First-principles data

* VMoCo3Ni (C2): DFT (PBE) cell volume per atom 11.8 Å³ per atom